Simulation summary

With r2SCAN+rVV10, we obtain for a single Pd adatom on clean GaAs(110) a nearest-neighbour distance to Ga at the saddle point for the most facile hop of 2.43 angstrom, a hTS of the easiest hop (zero at the clean surface's outermost atom) of -0.24 angstrom, a Bader charge in the transition state (TS) of the easiest hop of -0.23 e and an abs(ms) of the adatom from Hirshfeld partitioning, saddle point of the lowest-barrier hop of 0.00 Bohr magnetons.